Simulation summary

With PBEsol, we obtain for Ga₂In₃P₃As₂ [No. 44] an average volume per atom of 24.2 Å³/atom.